Task: estimate the r2SCAN meta-GGA result for an In atom (with a share of the trapped electrons; neighbours O at 2.12, 2.16, 2.17, 2.20 and 2.47 Å; nearest metal Ga at 2.77 Å; 3.69 Å from the defect) at an O vacancy holding one H (charge -1; as H on metal; the missing O was bonded to 3 In and 1 Ga; nearest metals In at 2.1 Å, Ga at 2.2 Å, In at 2.5 Å, In at 2.7 Å and In at 3.7 Å) in amorphous In-Ga oxide (In:Ga = 3:1) (remark: such values missed their lab check, which had only other elements; a learned potential made the glass; it may ionize in a larger cell; metals trap two of the electrons, and in HSE06 such forms are almost never as stable as charge +1).
Answer: quadrupole coupling C_Q of ¹¹⁵In 179 MHz and field-gradient asymmetry η 0.64

Q: What does DLPNO-CCSD(T)/CBS//B3LYP-D4 plus ωB97M-V/SMD solvation give for the reaction H₂O + SiF(OH)(OSiH₃)₂ → HF + Si(OH)₂(OSiH₃)₂ in aqueous solution (1 mol dm⁻³ in pure water, undissociated forms, no explicit solvent) (remark: checked against only a few measurements; the continuum hydrates HF too weakly)?
A: The Gibbs energy of reaction at 25 °C is 32.2 kJ/mol.

Q: What does scalar-relativistic ωB97M-V give for a neutral Y atom interacting with a neutral In atom in vacuum (lowest state found, referenced to the free atoms) (remark: not checked against measurements)?
A: The interaction energy (1.3 Å apart) is 68.63 eV, the interaction energy (1.4 Å apart) is 47.29 eV, the interaction energy (1.5 Å apart) is 32.65 eV, the interaction energy (1.6 Å apart) is 22.59 eV, the interaction energy (1.8 Å apart) is 10.85 eV and the interaction energy (2 Å apart) is 5.031 eV.

Q: What does LAK on r²SCAN geometries give for an In atom (bonded to 4 O; to 5 O without the defect; 2.55 Å from the defect) at an O vacancy (charge +2; the missing O was bonded to 2 In and 1 Ga; nearest metals In at 2.4 Å, Ga at 2.5 Å, In at 2.6 Å, Ga at 3.2 Å and In at 3.4 Å) in underdense amorphous InGaZnO₄ of density 5.24 g/cm³ (remark: such values missed their lab check, which had only other elements; a learned potential made the glass)?
A: The quadrupole coupling C_Q of ¹¹⁵In is 330 MHz.